DFT results

wurtzite gallium mononitride (P63mc), Si_Ga-N_i complex, charge +1, Cs symmetry; r²SCAN; length of the defect's N-N bond: 1.353 angstrom; d_min(Si–N) at the defect: 1.687 angstrom; net spin magnetic moment: 1 μB
monoclinic HfO2(-111) fluorinated to 18.3 F atoms/nm², C atom (bonded to 3 H and C; C-C 1.52 Å) of intact adsorbed AlEt3, coverage 0.76 per nm²; r2SCAN+rVV10 (remark: the surface is metastable, as it has a lower form; partly dissociated, with a bond stretched by over 18%; a bond of the surface opens); bonded C–H distance: 1.09 angstrom; height h above the top non-H atom of the adsorbate-free slab: 1.0 angstrom